First-principles data

r²SCAN+SOC predicts that Rb3InH6 [Fm-3m] (with the lattice vectors of Rb3RhH6) has a theoretical band gap of 2.70 eV.
PET-MAD-S 1.6+D3(BJ) (machine-learned potential) gives calcium chloride iodide [C2/m] a bulk modulus B0 of 16 GPa.
optB86b-vdW predicts that Ti6AgSn2 [P-62m] has a formation energy of -0.14 eV per atom.
TM predicts that Mo2RhNi [Pmmm] has a formation energy of -0.07 eV per atom.